Calculated properties

[r2SCAN] θ-Al2O3 (space group C2/m), Hf on Al's site next to Si on Al's site, charge -2, Cs symmetry: interatomic distance d_Si–O from the defect Si, averaged over 3 adjacent O atoms = 1.731 Å, net integrated spin magnetization = 0 μ_B
[RPBE at r2SCAN's lattice] o-hafnium oxide (space group Pca21, #29), complex formed by Sc replacing Hf and Si replacing Hf (Sc_Hf–Si_Hf), q = -2, point group C1: interatomic distance d_Si–O from the defect Si, averaged over 3 adjacent O atoms = 1.712 Å